Computed values

Formula & Symmetry & Method & Result \\
\hline
La8SnSb3Te4 & R-3m & r2SCAN+rVV10 & formation energy per atom -1.66 eV/atom \\
RbAuUTeSe2 & #63 & r2SCAN+rVV10 & Au–Se nearest-neighbor distance 2.60 Å; Au–Te nearest-neighbor distance 2.76 Å; U–Se nearest-neighbor distance 2.88 Å; Rb–Se nearest-neighbor distance 3.49 Å \\
CaYAgSe3 & Cmcm & r2SCAN + SOC & spin-orbit split-off energy 0.29 eV; SOC-induced valence-band spin splitting 0.00 meV; VB spin-splitting coefficient α 0.00 eV Å; CB spin splitting 0.00 meV; spin-splitting coefficient α for conduction electrons 0.00 eV Å \\
Ni3Cu2Al & #164 & r2SCAN & formation energy per atom -0.23 eV/atom \\
V2Rh9Zn & #123 & r2SCAN & mean atoms-in-molecules (AIM) basin volume for V 9.0 Å3; mean atoms-in-molecules (AIM) basin volume for Rh 14.9 Å3; mean atoms-in-molecules (AIM) basin volume for Zn 10.6 Å3 \\
Ta3W2Cr & #65 & r2SCAN & calculated VBM–CBM gap 0.00 eV \\
BaGeN2 & #64 & r2SCAN & dE_g/dP 50.0 meV/GPa; calculated hydrostatic deformation potential of the gap (dE_g/dlnV) -4.66 eV; calculated volume deformation potential of the minimum direct band gap -4.66 eV; bulk modulus of elasticity 93.3 GPa \\
NaIn5S8 & #216 & r2SCAN & electron effective mass 0.14 m0 \\
spinel Y2CdS4 & - & r2SCAN+rVV10 & electron effective mass 0.28 m0 \\
Ba3Sn2Sb4 & #12 & r2SCAN+rVV10 & real relative permittivity (n² − k²) at 633 nm 13; Im(ε) at 633 nm 14 \\
SrCo3P2 & #12 & r2SCAN & magnetization 0.31 T; DOS spin polarization at E_F 41 % \\
KSbO(OH)4 & #2 & r2SCAN & electron effective mass 0.49 m0 \\